Calculated properties

According to r2SCAN+rVV10, the ligand transfer F* + Zn(acac)2 → acac* + ZnF(acac), which hands acac to the added Al atom (originally bonded to 5 F) on α-AlF3(01-12) with one added AlF3 unit (1.92 nm² cell) (remark: this method missed its lab check on barriers; a higher saddle may lie on the way; a lower path may exist; a more strongly bound state lies off this path; the barrier may be largely the molecule's release from another site; the product has a lower form; the products lie above the transition state; the saddle covers only part of the step) has a highest overall barrier between any state and a later state, with the desorption step counted of 2.53 eV.

According to RPBE on rescaled rev-vdW-DF2 geometries, O out-diffusion at the Si/Ti-terminated TiSi(210) surface (axes b < c < a, 1.0 O atoms/nm², from its most stable site 2.15 to 4.3 Å deep to that up to 2.15 Å deep) (remark: not checked against measurements) has an energy barrier for the entire pathway, neglecting zero-point vibrational energy of 0.30 eV.

At the ωB97M-V//r2SCAN+rVV10 level, the ligand transfer F* + BCl3 → Cl* + BFCl2, which hands Cl to the added Zr atom (originally bonded to 6 F) on β-ZrF4(100) with one extra ZrF4 unit (1.54 nm² cell) (remark: r2SCAN+rVV10 missed its lab check on barriers; a more strongly bound state lies off this path) shows a highest overall barrier between any state and a later state, with the desorption step counted of 0.32 eV.

According to HSE06-D3(BJ)//r2SCAN+rVV10, the reaction O-H* + SiH(NMe2)3 → O-SiH(NMe2)2* + HNMe2 (first ligand exchange) on hydroxylated m-HfO2(001) (7.6 bridging OH nm⁻²) (1.06 nm² cell) (remark: r2SCAN+rVV10 missed its lab check on barriers; the path ends above the lowest product, and the step's own rise may be far lower) has an overall barrier height including desorption, max(Ej − Ei) over all states i and later states j of 1.27 eV.

According to r2SCAN+rVV10, the etch step (*Ge)GeF3 + F(g) → *Ge• + GeF4(g) (F• breaking the last Ge-Ge back bond; once the site has reacted with 2 F2) on Ge(111):F with one F per top Ge (1.25 nm² cell) (remark: this method missed its lab check on barriers; an adsorbed atom starts beneath the surface; its electronic state is in doubt; no saddle was found; semilocal DFT tends to lower or remove radicals' barriers) has a highest overall barrier between any state and a later state, with the desorption step counted of 0.50 eV.

According to rev-vdW-DF2//r2SCAN+rVV10, the ligand transfer F* + AlCl(CH3)2 → CH3* + AlFCl(CH3), which hands CH3 to a top La atom (originally bonded to 9 F; already with 2 CH3 in place of as many F) on (0001) surface of LaF3 (1.33 nm² cell) (remark: r2SCAN+rVV10 missed its lab check on barriers; a higher saddle may lie on the way; the ligand ends on another atom) has a highest overall barrier between any state and a later state, with the desorption step counted of 2.57 eV.

At the RPBE//r2SCAN+rVV10 level, the ligand transfer F* + BI3 → I* + BFI2, which hands I to a top Zn atom (originally bonded to 4 F and 1 O) on fluorinated (10-10) facet of wurtzite-phase ZnO carrying 11.9 F per square nanometre (1.34 nm² cell) (remark: r2SCAN+rVV10 missed its lab check on barriers; a higher saddle may lie on the way; the product has a lower form; the surface is metastable, as it has a lower form) shows a highest overall barrier between any state and a later state, with the desorption step counted of 0.44 eV.

According to rev-vdW-DF2, inward diffusion of F at the N-terminated ε-TaN(10-11) surface (1.2 F atoms/nm², from its most stable site on the surface to that up to 2.15 Å deep) (remark: not checked against measurements; the saddle leads to a state with a displaced host atom) has an energy barrier for the entire pathway, neglecting zero-point vibrational energy of 4.90 eV.